DFT-r2SCAN gives Ta₃N (space group Fddd) a volume of 14.7 Å³/atom.